monoclinic wolframite NbScO4
functional: MACE-MPA-0 (machine-learned potential)
shear modulus (Hill average): 61.46 GPa
Young's modulus (Hill average): 163.0 GPa
Poisson's ratio (Hill average): 0.326
longitudinal speed of sound in a polycrystal: 7.174 km/s
transverse speed of sound in a polycrystal: 3.643 km/s
elastic Debye temperature: 530.0 K

Cs2PbCl5Br (space group I4mm)
functional: r²SCAN
shear modulus (Hill average): 6.36 GPa
Young's modulus (Hill average): 16.18 GPa
elastic constant C11: 20.85 GPa
elastic constant C12: 5.45 GPa
elastic constant C13: 9.00 GPa